First-principles data

We ran r²SCAN+rVV10 on the reaction Ti-O + CH3OH → Ti-OCH3 + H-O of one molecule with one Ti-O bond in TiO2 (amorphous) (after reaction at a single typical 1.95 Å bond, target Ti originally 6-fold coordinated by O, leaving O 3-fold by Ti at 107° and 135° to the bond) (remark: a learned potential made the glass; other bonds change too; the attacked bond doesn't fully break) and found that its partial charge of the attacked titanium from Bader analysis is 2.32 e, its partial charge (Bader) on the leaving O is -1.29 e, its AIM charge on the oxygen atom from the reactant molecule is -1.19 e and its AIM charge on the hydrogen atom being transferred is 0.67 e.